According to r2SCAN+rVV10, Ti on W's site beside O on Se's site in free-standing monolayer 2H-WSe2 (remark: not checked against measurements) has a formation energy when neutral (from hcp Ti, O2 gas, bcc W and solid Se) of -2.99 eV.